BiIn2Te4 (space group I4/m), (100) surface
functional: r²SCAN
r2SCAN molecular adsorption energy of CH$_4$: -0.10 eV

Cu$_2$CdGeO$_4$ (space group No. 13)
functional: HSE
calculated smallest direct gap: 1.80 eV
bandgap calculated with spin–orbit coupling (SOC): 1.59 eV

RbY$_2$AsS$_2$ (space group No. 164), neutral S-site vacancy, S-rich regime
functional: r²SCAN
ΔE$_f$: 4.8 eV

La$_{23}$MoO$_{26}$(O$_2$)$_{11}$ (space group No. 6)
functional: r²SCAN
volumetric mass density: 6.08 g/cm3
ΔE vs. competing phases: 56 meV atom⁻¹
E$_{coh}$ per atom: 6.32 eV/atom

silver niobate (space group No. 57)
functional: r²SCAN
bulk modulus B: 147 GPa

Cu2Al2Te3Se (space group Pmn21)
functional: r2SCAN+rVV10
V/N: 26 A^3/atom

Ni37Ir2O40 (space group P-1), (001) surface, on: cation
functional: r2SCAN+U
adsorption energy E$_{ads}$ of CO on a surface metal or metalloid cation: -3.13 eV
adsorption energy E$_{ads}$ of H$_2$O on a surface metal or metalloid cation: -0.98 eV
adsorption energy difference (CO minus H$_2$O) at a metal or metalloid cation site: -2.15 eV

AcNbO$_4$(110) (space group No. 14)
functional: r2SCAN+rVV10
γ$_{surf}$: 0.7 J/m2

RhIr4 (space group I4/m)
functional: GGA-PBEsol
shear modulus of elasticity: 230 GPa
Young's modulus of elasticity: 572 GPa

PbY2WO7 (space group Cmcm)
functional: r²SCAN
formation enthalpy: -2.9 eV/atom

Hg$_2$Ta$_2$O$_7$ (space group No. 74)
functional: r²SCAN
net magnetization: 0.0 μB/atom

Pb$_3$LaRhTi$_3$O$_{12}$ (space group No. 146)
functional: r²SCAN
bulk modulus B: 147 GPa

LaI$_2$Cl (space group No. 63), compare: mixture
functional: LDA
volume in the local-density approximation: 40.00 A^3/atom
E$_f$ (LDA): -1.911 eV/atom

ordered K$_{0.25}$Na$_{0.75}$(11$\bar{2}$0) (space group No. 194)
functional: r²SCAN
electron work function: 2.6 eV

K$_2$Sc$_9$Te$_{12}$ (space group No. 162)
functional: r2SCAN+rVV10
shear modulus of elasticity: 22 GPa
Young's modulus of elasticity: 55 GPa

TlCa5Ge9O24 (space group Cm)
functional: G0W0 with the Bethe-Salpeter equation (from r2SCAN)
calculated E$_g$^opt (G0W0+BSE): 1.93 eV
calculated E$_b$ of the optical-gap exciton: 0.64 eV

Lu$_2$SiO$_4$(SO$_4$) (space group No. 119)
functional: r²SCAN
formation enthalpy: -3.0 eV/atom

Be$_3$Rh$_2$I$_{12}$ (space group No. 177), Li at the Be position
functional: derived from HSE06, and from the study of a defect (r2SCAN+rVV10, against HSE06's band edges, with one trapped carrier's self-interaction removed)
distance from the dopant's acceptor transition level to the nearer of the VBM and CBM: 1.12 eV

Pt3CuAg5 (space group Cmcm)
functional: r2SCAN+rVV10
bulk modulus B: 164 GPa

Mo$_3$PtN (space group No. 221)
functional: r²SCAN
formation enthalpy: -0.3 eV/atom

Nd8V7SiO32 (space group I222), (120) surface
functional: the study of adsorption in HSE06+D4 (starting from r2SCAN's structures)
adsorption energy of hydrogen from HSE06 with the D4 dispersion correction: -3.11 eV

cesium nitrate (space group No. 62)
functional: r2SCAN+rVV10
volumetric mass density: 3.82 g/cm3
E$_{coh}$ per atom: 3.96 eV/atom
lab value: CsNO3 (hexagonal, P31): density 3.69 g/cm³

Ti2TaC3 (space group P-3m1), (01-12) surface, slab: large
functional: BEEF-vdW, on RPBE's structures
adsorption energy ΔE_H calculated with the BEEF-vdW functional: -0.22 eV

Cs2SbOF5 (space group Cm)
functional: HSE
calculated smallest direct gap: 5.06 eV
bandgap calculated with spin–orbit coupling (SOC): 5.06 eV

Be$_3$WN$_4$ (space group No. 121)
functional: r²SCAN
V/N: 9 A^3/atom

Ac$_5$Ge$_3$ (space group No. 193)
functional: r2SCAN+rVV10
formation enthalpy: -0.7 eV/atom

monoclinic Mo5RbO8 (space group #12)
functional: r2SCAN+U
average surface energy γ$_{avg}$ of the Wulff particle: 1.11 J/m2
fractional area of the dominant set of symmetry-equivalent faces on the Wulff polyhedron: 34 %

V6WRu (space group P4/mmm)
functional: r²SCAN
volumetric mass density: 9.08 g/cm3
ΔE vs. competing phases: 10 meV atom⁻¹
E$_{coh}$ per atom: 5.49 eV/atom
density of states at the Fermi level: 0.92 per eV per atom

Nd5Al3Ti3O18 (space group C2/m)
functional: HSE
remark: 4f levels left out
calculated band gap E$_g$: 5.0 eV

Ta$_8$Mo$_4$AsS$_{23}$ (space group No. 8)
functional: r²SCAN
formation enthalpy: -1.1 eV/atom

GaOF (space group No. 59)
functional: r2SCAN+rVV10
net magnetization: 0.0 μB/atom

Ti6RhGa (space group F4132)
functional: r²SCAN
formation enthalpy: -0.4 eV/atom